crystal & space group & system & method & remark & computed band gap [eV] \\
\hline
monoclinic MnSe$_{2}$O$_{5}$(001) slab & C2/c & d$_{slab}$ = 5.1 Å & HSE06 & - & 4.14 \\
cubic ScZrNi$_{2}$(110) slab & Fm$\bar{3}$m & d$_{slab}$ = 11.1 Å & GAM & - & 0.00 \\
Mg4BC & P3m1 & - & HSE06 & - & 0.00 \\
monoclinic V$_{9}$Mo$_{2}$(110) slab & C2/m & d$_{slab}$ = 4.0 Å & HSE06 & - & 0.00 \\
monoclinic IrPtCo$_{6}$Ni$_{2}$ & Pm & - & PBEsol & - & 0.00 \\
orthorhombic Co$_{6}$GaAl$_{5}$(010) slab & Cmmm & d$_{slab}$ = 12.0 Å & HSE06 & - & 0.00 \\
ZnGePAs & Cc & - & r²SCAN & - & 1.15 \\
tetragonal MgZr$_{2}$As$_{2}$ & P4/mbm & - & HSE03 & - & 0.00 \\
Rb2HfCl6 & - & (10-11) film, about 12 Å thick ({111} on the underlying cubic axes), with K for the outermost Rb & HSE12 & doubtful: the cells may differ in a second way, such as a distortion that only some of them made, so their differences needn't come from the stated change & 6.13 \\
rhombohedral scandium(III) telluride(11$\bar{2}$0) slab & R$\bar{3}$ & d$_{slab}$ = 10.6 Å & HISS & - & 1.60 \\
tetragonal PdZrSb$_{2}$ & P4/nmm & - & PBEsol & - & 0.00 \\
hexagonal Mg$_{3}$Ga(11$\bar{2}$0) slab & P$\bar{6}$m2 & d$_{slab}$ = 9.5 Å & LDA & - & 0.00 \\
tetragonal LaNi$_{4}$Zn$_{2}$(101) slab & I4/mmm & d$_{slab}$ = 11.7 Å & HSE06 & - & 0.00 \\
monoclinic Ag$_{2}$HgSiS$_{3}$Se(010) slab & Cm & d$_{slab}$ = 11.8 Å & SCAN+rVV10 & - & 1.15 \\
tetragonal Zr$_{5}$ScSn$_{2}$ & I4/mmm & - & PBEsol & - & 0.00 \\
monoclinic MgHgS$_{2}$(010) slab & Cm & d$_{slab}$ = 10.3 Å & r²SCAN & - & 2.04 \\